Simulation summary

compound & space group & system & functional & D(E) averaged from about 0.4 eV below to about 0.4 eV above E_F [states/eV per atom] \\
\hline
BaAgSi & Immm & neutral Ba vacancy, 24-atom cell & HSE03 & 0.516 \\
NbAu2 & P6/mmm & Li substituting for Au, 1 in 18 & HSE06 & 0.260 \\